{"formula": "Ba₃Ir₄Na", "sg": "P6₃/mmc", "xc": "r2SCAN+rVV10, from the Fermi surface", "mean plasma frequency [eV]": 5.50}
{"formula": "Ba₂CaHg₂", "sg": "P4/mbm", "xc": "r2SCAN+rVV10", "largest atomic moment [μB]": 0.10, "magnetisation [T]": 0.04, "size of the spin polarisation at Fermi level [%]": 7}
{"formula": "B2CN", "sg": "P-4m2", "xc": "r²SCAN", "formation energy [eV/atom]": -0.41}
{"formula": "CaMgGaN", "sg": "Pmmn", "xc": "r2SCAN+rVV10, from the optical spectrum", "plasma energy of the free electrons [eV]": 4.81}